## Li2CdSnS4 (Pmn21)
HSE06+D3 results
magnetic moment per atom: 0.00 μB/atom